Calculated properties

Crystal, Space group, Theory, Result
Cs2MgBr4, I4/mmm, r²SCAN+rVV10, electron occupation of the 5p subshell per cesium atom 6.0; occupied Cs 5p band center relative to the valence band maximum -6.47 eV; electron occupation of the 4p subshell per bromine atom 5.8; occupied Br 4p band center relative to the valence band maximum -1.05 eV
SrRhZnGa, R3m, DFT-r2SCAN, electron occupation of the 4d subshell per rhodium atom 8.7; occupied Rh 4d band centre relative to EF -2.24 eV; electron occupation of the 3d subshell per zinc atom 10; occupied Zn 3d band centre relative to EF -7.50 eV; electron occupation of the 4s subshell per gallium atom 1.4; occupied Ga 4s band centre relative to EF -6.84 eV
FeMoO4, P21/c, r²SCAN+U, electron occupation of the 3d subshell per iron atom 6.1; occupied Fe 3d band center relative to the valence band maximum -3.43 eV; electron occupation of the 4d subshell per molybdenum atom 3.4; occupied Mo 4d band center relative to the valence band maximum -5.60 eV; electron occupation of the 2p subshell per oxygen atom 4.9; occupied O 2p band center relative to the valence band maximum -4.14 eV
Sr4BiPI2, P2/m, r²SCAN+rVV10, electron occupation of the 5p subshell per iodine atom 5.7; occupied I 5p band center relative to the valence band maximum -4.29 eV